## bare, distorted (100) surface of cubic TaN, C atom (bonded to 3 H and Al, and to Ta of the surface) of intact adsorbed AlMe2(OiPr), adsorbed at an areal density of 0.65/nm²
PBEsol ΔSCF on r²SCAN+rVV10 geometries results
remark: not checked against measurements; the thin slab distorts; the surface is metastable, as it has a lower form; the slab is probably too thin, so it may be 0.4 eV off
core-level C 1s binding-energy shift (relative to C bonded to 3 H and Al in gaseous AlMe2(OiPr), 1.95 Å from its heavy neighbour, after adding the adsorbate-free surface's work function): -1.63 eV

## pristine W(110), C atom (in C5H4; bonded to H and 2 C, and to W of the surface; one of 2 alike) of the adsorbed product of the step C5H5* → C5H4* + H* (earlier: Cp is adsorbed alone), adsorbed at an areal density of 0.88/nm²
r²SCAN ΔSCF on r²SCAN+rVV10 geometries results
remark: not checked against measurements; the product may have lower forms
core-level C 1s binding-energy shift (relative to C bonded to H and 2 C in gaseous CpH, C-C 1.35 to 1.46 Å, after adding the adsorbate-free surface's work function): -0.67 eV
initial-state part of the C 1s shift (relative to C bonded to H and 2 C in gaseous CpH, C-C 1.35 to 1.46 Å, after adding the adsorbate-free surface's work function): 2.40 eV
final-state (screening) part of the C 1s shift (relative to C bonded to H and 2 C in gaseous CpH, C-C 1.35 to 1.46 Å, after adding the adsorbate-free surface's work function): -3.07 eV

## clean NiSi(010) (Pnma setting, b the shortest axis), C atom (in C3H10NSi; bonded to 3 H and Si; one of 3 alike) of reacted SiMe3(NHSiMe3) (split into C3H9Si (on Si) and C3H10NSi (on Si)), adsorbed at an areal density of 0.44/nm²
PBEsol ΔSCF on r²SCAN+rVV10 geometries results
remark: not checked against measurements; the thin slab distorts; the surface is metastable, as it has a lower form; other products may be lower; a charge-transfer final state, so the main line may lie higher
core-level C 1s binding-energy shift (relative to C bonded to 3 H and Si in gaseous SiMe3(NHSiMe3), after adding the adsorbate-free surface's work function): -0.57 eV

## hydroxylated bixbyite Y2O3(111), with 3.1 bridging OH per nm², C atom (in C6H6N; bonded to H and 2 C; C-C 1.39 to 1.40 Å) of the adsorbed product of the step OH* + aniline → NHPh* + H2O, coverage 0.52 per nm²
r²SCAN ΔSCF on r²SCAN+rVV10 geometries results
remark: not checked against measurements; the product may have lower forms
core-level C 1s binding-energy shift (relative to C bonded to H and 2 C in gaseous aniline, C-C 1.39 to 1.40 Å): -1.48 eV
initial-state part of the C 1s shift (relative to C bonded to H and 2 C in gaseous aniline, C-C 1.39 to 1.40 Å): -0.22 eV
final-state (screening) part of the C 1s shift (relative to C bonded to H and 2 C in gaseous aniline, C-C 1.39 to 1.40 Å): -1.26 eV

## Mo(110), with half a layer of O in threefold hollows (2×1), C atom (in C8H21N2Si; bonded to 2 H, N and C; one of 4 alike) of reacted SiH2(NEt2)2 (split into C8H21N2Si (on O) and H (on Mo)), coverage 0.55 per nm²
RPBE ΔSCF on r²SCAN+rVV10 geometries results
remark: not checked against measurements; other products may be lower
core-level C 1s binding-energy shift (relative to C bonded to 2 H, N and C in gaseous SiH2(NEt2)2, after adding the adsorbate-free surface's work function): -0.53 eV

## clean m-ZrO2(-111), C atom (in C3H5O2; bonded to 2 O and C) of reacted EtCOOH (split into C3H5O2 (on Zr) and H (on O)), adsorbed at an areal density of 0.75/nm²
HSE06 ΔSCF on r²SCAN+rVV10 geometries results
remark: not checked against measurements; other products may be lower; less sure, as electrons probably drifted into a level that the hole pulls down
core-level C 1s binding-energy shift (relative to C bonded to 2 O and C in gaseous EtCOOH): -1.24 eV

## clean Ge(100)-p(2×2) surface with asymmetric dimers, C atom (in CH3Al; bonded to 3 H and Al) of the adsorbed product of the step AlMe2* → AlMe* + Me* (earlier: AlMe3 monomer dissociates at its bond to Me), adsorbed at an areal density of 0.78/nm²
r²SCAN ΔSCF on r²SCAN+rVV10 geometries results
remark: not checked against measurements; the product may have lower forms
core-level C 1s binding-energy shift (relative to C bonded to 3 H and Al in gaseous AlMe3): -1.22 eV
initial-state part of the C 1s shift (relative to C bonded to 3 H and Al in gaseous AlMe3): 0.94 eV
final-state (screening) part of the C 1s shift (relative to C bonded to 3 H and Al in gaseous AlMe3): -2.16 eV

## (0001)-oriented hexagonal La2O3 with a hydroxylated surface carrying 10.0 OH sites per nm², C atom (in C7H12HfNO; bonded to H, 2 C and Hf; one of 5 alike) of the adsorbed product of the step O-Hf(C5H5)(NMe2)2* + H2O → O-Hf(C5H5)(NMe2)(OH)* + HNMe2 (earlier: HfCp(NMe2)3 binds at O-H and loses NMe2 as HNMe2), adsorbed at an areal density of 0.83/nm²
PBEsol ΔSCF on r²SCAN+rVV10 geometries results
remark: not checked against measurements; one of several forms of this termination; the surface is metastable, as it has a lower form; the product may have lower forms; a little less sure, as it converged slowly
core-level C 1s binding-energy shift (relative to C bonded to H, 2 C and Hf in gaseous HfCp(NMe2)3): -1.56 eV

## AlN(0001) with 75% F coverage relative to the top-layer Al sites, C atom (in C2H6Ga; bonded to 3 H and Ga) of reacted GaMe3 (split into C2H6Ga (on Al and F) and CH3 (on Al)), adsorbed at an areal density of 1.00/nm²
HSE06 ΔSCF on r²SCAN+rVV10 geometries results
remark: not checked against measurements; the slab has an unscreened polarization field; other products may be lower
core-level C 1s binding-energy shift (relative to C bonded to 3 H and Ga in gaseous GaMe3): 0.35 eV

## Si(100)-(2×1) with the dangling bond of every dimer atom saturated by one H, C atom (in C7H9Mn; bonded to 2 H and 2 C) of the adsorbed product of the step Si-H* + Mn(EtCp)2 → Si-Mn(EtCp)* + EtCpH, adsorbed at an areal density of 0.85/nm²
r²SCAN ΔSCF on r²SCAN+rVV10 geometries results
remark: not checked against measurements; the free molecule's spin state is unsure; the product may have lower forms
core-level C 1s binding-energy shift (relative to C bonded to 4 H in gaseous CH4): -0.81 eV
initial-state part of the C 1s shift (relative to C bonded to 4 H in gaseous CH4): 1.37 eV
final-state (screening) part of the C 1s shift (relative to C bonded to 4 H in gaseous CH4): -2.18 eV

## amorphous HfO2 with a surface OH density of 6.7 nm⁻², C atom (in C4H10O3P; bonded to 2 H, C and P) of reacted BuPO3H2 (split into C4H10O3P (on Hf) and H (on O)), adsorbed at an areal density of 0.42/nm²
PBEsol ΔSCF on r²SCAN+rVV10 geometries results
remark: not checked against measurements; one small patch, and a learned potential made the glass; other products may be lower
core-level C 1s binding-energy shift (relative to C bonded to 2 H, C and P in gaseous BuPO3H2): -1.42 eV

## β-Si3N4(0001) surface with 6.0 NH2 and 6.0 NH groups per nm², C atom (in a molecule with no bond to the surface; bonded to N and 3 C; one of 2 alike) of intact adsorbed W(NtBu)2(NMe2)2, adsorbed at an areal density of 0.67/nm²
PBEsol ΔSCF on r²SCAN+rVV10 geometries results
remark: not checked against measurements
core-level C 1s binding-energy shift (relative to C bonded to N and 3 C in gaseous W(NtBu)2(NMe2)2): -0.81 eV

## pristine Cu(111), C atom (in C2H5; bonded to 2 H and C, and to 3 Cu of the surface) of the adsorbed product of the step ZnEt* → Zn* + Et* (earlier: ZnEt2 dissociates at its bond to Et), adsorbed at an areal density of 1.14/nm²
RPBE ΔSCF on r²SCAN+rVV10 geometries results
remark: not checked against measurements; the product may have lower forms
core-level C 1s binding-energy shift (relative to C bonded to 3 H and C in gaseous ZnEt2, after adding the adsorbate-free surface's work function): -1.94 eV

## pristine Ir(111), C atom (bonded to H, 2 C and Co; C-C 1.40 to 1.44 Å, C-Co 2.15 Å; one of 4 alike) of intact adsorbed CoCp2, adsorbed at an areal density of 0.98/nm²
RPBE ΔSCF on r²SCAN+rVV10 geometries results
remark: not checked against measurements; partly dissociated, with a bond stretched by over 18%; may be in another magnetic state
core-level C 1s binding-energy shift (relative to C bonded to 4 H in gaseous CH4, after adding the adsorbate-free surface's work function): -1.36 eV

## amorphous SiO2 with 4.1 OH per nm², C atom (in C8H11O2Si; bonded to 3 H and O; one of 2 alike) of the adsorbed product of the step O-H* + SiPh(OMe)3 → O-SiPh(OMe)2* + MeOH, coverage 0.69 per nm²
PBEsol ΔSCF on r²SCAN+rVV10 geometries results
remark: not checked against measurements; one small patch, and a learned potential made the glass; the surface is metastable, as it has a lower form; the product may have lower forms
core-level C 1s binding-energy shift (relative to C bonded to 3 H and O in gaseous SiPh(OMe)3): 0.24 eV

## bare wurtzite ZnO(10-10) surface, C atom (in C9H17N2Zr; bonded to 3 H and N; one of 4 alike) of the adsorbed product of the step ZrCp(NMe2)3 → Zr(C5H5)(NMe2)2* + NMe2*, adsorbed at an areal density of 0.75/nm²
r²SCAN ΔSCF on r²SCAN+rVV10 geometries results
remark: not checked against measurements; the product may have lower forms
core-level C 1s binding-energy shift (relative to C bonded to 3 H and N in gaseous ZrCp(NMe2)3): -0.10 eV
initial-state part of the C 1s shift (relative to C bonded to 3 H and N in gaseous ZrCp(NMe2)3): 0.94 eV
final-state (screening) part of the C 1s shift (relative to C bonded to 3 H and N in gaseous ZrCp(NMe2)3): -1.04 eV

## bare anatase TiO2(101), C atom (bonded to 3 H and Al; one of 2 alike) of intact adsorbed AlMe2(OiPr), coverage 0.86 per nm²
HSE06 ΔSCF on r²SCAN+rVV10 geometries results
remark: not checked against measurements
core-level C 1s binding-energy shift (relative to C bonded to 3 H and Al in gaseous AlMe2(OiPr)): -1.13 eV

## bare Co(0001), C atom (bonded to H and 2 C, and to Co of the surface; one of 4 alike) of intact adsorbed CoCp2, coverage 1.19 per nm²
r²SCAN ΔSCF on r²SCAN+rVV10 geometries results
remark: not checked against measurements; partly dissociated, with a bond stretched by over 18%; at best metastable, as a reacted form is lower
core-level C 1s binding-energy shift (relative to C bonded to 4 H in gaseous CH4, after adding the adsorbate-free surface's work function): -1.99 eV
initial-state part of the C 1s shift (relative to C bonded to 4 H in gaseous CH4, after adding the adsorbate-free surface's work function): 2.25 eV
final-state (screening) part of the C 1s shift (relative to C bonded to 4 H in gaseous CH4, after adding the adsorbate-free surface's work function): -4.24 eV

## clean amorphous Al2O3, C atom (bonded to 2 C and N) of intact adsorbed aniline, adsorbed at an areal density of 0.90/nm²
HSE06 ΔSCF on r²SCAN+rVV10 geometries results
remark: not checked against measurements; one small patch, and a learned potential made the glass
core-level C 1s binding-energy shift (relative to C bonded to N and 2 C in gaseous aniline): 0.82 eV

## pristine Ru(0001), C atom (bonded to H and 2 C, and to Ru of the surface; C-C 1.43 to 1.46 Å, C-surface Ru 2.22 Å) of intact adsorbed Ru(acac)3, adsorbed at an areal density of 0.63/nm²
PBEsol ΔSCF on r²SCAN+rVV10 geometries results
remark: not checked against measurements; partly dissociated, with a bond stretched by over 18%
core-level C 1s binding-energy shift (relative to C bonded to 4 H in gaseous CH4, after adding the adsorbate-free surface's work function): -1.56 eV

## 4H-SiC in P63mc, Pt in an interstitial position (Pt_{i}), 4H polytype, charge 0, atom: C with 3 Si at 1.78 to 1.90 Å and 1 Pt at 2.00 Å, 2.0 Å from the defect
r²SCAN ΔSCF results
remark: such values missed their lab check
core-level C 1s binding-energy shift (relative to the same site in the perfect crystal): -0.73 eV
core-level C 1s binding-energy shift (relative to the mean over C's sites in the perfect crystal): -0.75 eV
initial-state part of the C 1s shift (relative to the same site in the perfect crystal): -0.40 eV
final-state (screening) part of the C 1s shift (relative to the same site in the perfect crystal): -0.33 eV

## pristine Pt(111), C atom (bonded to H and 2 C, and to Pt of the surface) of intact adsorbed hexafluoroacetylacetone (enol), adsorbed at an areal density of 0.94/nm²
r²SCAN ΔSCF on r²SCAN+rVV10 geometries results
remark: not checked against measurements
core-level C 1s binding-energy shift (relative to C bonded to H and 2 C in gaseous Hhfac, after adding the adsorbate-free surface's work function): -1.73 eV
initial-state part of the C 1s shift (relative to C bonded to H and 2 C in gaseous Hhfac, after adding the adsorbate-free surface's work function): 1.32 eV
final-state (screening) part of the C 1s shift (relative to C bonded to H and 2 C in gaseous Hhfac, after adding the adsorbate-free surface's work function): -3.05 eV

## SiO2 on the polar faces of 4H-SiC, C atom (bonded to 1 B at 1.64 Å and 3 Si at 1.90 to 1.91 Å; bonded to the added B; 1.3 Å into the 4H-SiC from the interface at the Si face (0001) of 4H-SiC) at a Si dangling bond (backed by three C) with B in place of the Si (charge 0; 1.2 Å into the 4H-SiC from the interface at the Si face (0001) of 4H-SiC) in a stack
HSE06 ΔSCF results
remark: atoms' shifts narrowly missed their lab check; one small model of the interface
core-level C 1s binding-energy shift (relative to the same atom without the defect): 0.24 eV

## amorphous Si2N2O terminated with 1.7 NH2, 3.4 OH and 3.4 NH per nm², C atom (bonded to 3 H and Al; one of 2 alike) of intact adsorbed AlMe2Cl, adsorbed at an areal density of 0.85/nm²
PBEsol ΔSCF on r²SCAN+rVV10 geometries results
remark: not checked against measurements; one small patch, and a learned potential made the glass; the surface is metastable, as it has a lower form
core-level C 1s binding-energy shift (relative to C bonded to 3 H and Al in gaseous AlMe2Cl): -1.98 eV

## clean MgO(100), C atom (bonded to O and Mo; one of 5 alike) of intact adsorbed Mo(CO)6, adsorbed at an areal density of 0.71/nm²
r²SCAN ΔSCF on r²SCAN+rVV10 geometries results
remark: not checked against measurements; a bond of the surface opens; less sure, as electrons probably drifted into a level that the hole pulls down
core-level C 1s binding-energy shift (relative to C bonded to O and Mo in gaseous hexacarbonylmolybdenum): -2.29 eV
final-state (screening) part of the C 1s shift (relative to C bonded to O and Mo in gaseous hexacarbonylmolybdenum): -1.19 eV

## hydroxylated bixbyite In2O3(111) surface with 3.4 bridging OH groups per nm², C atom (in C5H7O2; bonded to O and 2 C; one of 2 alike) of reacted acetylacetone (enol) (split into C5H7O2 (on In) and H (on O)), adsorbed at an areal density of 0.56/nm²
PBEsol ΔSCF on r²SCAN+rVV10 geometries results
remark: not checked against measurements; other products may be lower; less sure, as electrons probably drifted into a level that the hole pulls down
core-level C 1s binding-energy shift (relative to C bonded to O and 2 C in gaseous Hacac, C-O 1.25 Å, C-C 1.43 to 1.50 Å): -1.57 eV